DFT (r2SCAN) predicts that AuAg (I41/amd) (started as I41/amd) has an elastic Debye temperature of 183.4 K.
Experimentally, Fe (Im-3m) has a Debye temperature of 453 K (calorimetric, heat capacity Debye fit). DFT (r2SCAN) gives hcp Fe an elastic Debye temperature of 706.9 K.
DFT (r2SCAN) predicts that CaB2S4 (Cccm) has an elastic Debye temperature of 470.4 K.
DFT (r2SCAN) predicts that MgZn$_{2}$SeTe$_{2}$ (P3m1, trigonal) has an elastic Debye temperature of 228.4 K.
In the lab, TiO2 (phase not stated) shows a Debye temperature of 760 K (calorimetric, low-temperature limit). DFT (r2SCAN) predicts that α-PbO2-type TiO$_{2}$ has an elastic Debye temperature of 728.3 K.
DFT (PBEsol) gives SnSiO$_{4}$ (Cmmm, orthorhombic) an elastic Debye temperature of 721.8 K.
DFT (r2SCAN) gives Hf2PtNiSi2 (R3m) an elastic Debye temperature of 357.1 K.
DFT (PBEsol) predicts that PtAgO$_{2}$ (P2/m, monoclinic) has an elastic Debye temperature of 263.5 K.
DFT (PBEsol) predicts that Ga$_{4}$AlSb$_{5}$ (Cm, monoclinic) (remark: doubtful: it relaxed to a cell whose proportions differ from the given one's by over 8%) has an elastic Debye temperature of 259.5 K.
DFT (PBEsol) predicts that CaCu$_{2}$O$_{3}$ (Cmmm, orthorhombic) has an elastic Debye temperature of 454.6 K.
DFT (r2SCAN) predicts that K$_{2}$PdS$_{2}$ (Immm, orthorhombic) has an elastic Debye temperature of 278.7 K.
DFT (r2SCAN) predicts that Cd4SeSTe2 (No. 39) has an elastic Debye temperature of 177.7 K.
DFT (LDA) predicts that Sr$_{2}$CdH$_{6}$ (P$\bar{3}$m1, trigonal) has an elastic Debye temperature of 418.7 K.
DFT (r2SCAN) predicts that CdPtPd$_{2}$ (P4/mmm, tetragonal) has an elastic Debye temperature of 238.1 K.
MACE-MPA-0 (machine-learned potential) gives Ga$_{4}$BAs$_{3}$Sb$_{2}$ (Cm, monoclinic) an elastic Debye temperature of 274.4 K.
DFT (r2SCAN) gives Cr5Ru3 (Cmmm) (on the lattice of Cr5Fe3) an elastic Debye temperature of 472.9 K.
EAM (force field) predicts that Cu4Ag2Al9 (C2/m) has an elastic Debye temperature of 357.1 K.
DFT (r2SCAN) gives Au3Mg (I4/mmm) an elastic Debye temperature of 187.7 K.
DFT (PBEsol) predicts that Sc$_{3}$Ni$_{4}$Zn$_{2}$ (C2/m, monoclinic) (with the lattice vectors of Sc$_{3}$Pd$_{4}$Zn$_{2}$) has an elastic Debye temperature of 261.1 K.
DFT (r2SCAN) gives Ir3Pd (Pmmn) an elastic Debye temperature of 320.1 K.
DFT (PBEsol) gives Cd$_{4}$BeS$_{5}$ (I$\bar{4}$m2, tetragonal) an elastic Debye temperature of 255.9 K.
PET-OMat-S (machine-learned potential) predicts that TiRhCoGa (I$\bar{4}$m2, tetragonal) has an elastic Debye temperature of 364.2 K.
SevenNet-l3i5 (machine-learned potential) gives MnIr7 (I4/mmm) an elastic Debye temperature of 356.0 K.
DFT (PBEsol) gives TiVPd$_{4}$ (C2/m, monoclinic) an elastic Debye temperature of 368.2 K.